[HSE06] Ba2SeTe(001) surface (Pmmn), film 9.6 angstroms in thickness: conduction band minimum below the vacuum level = 2.3 eV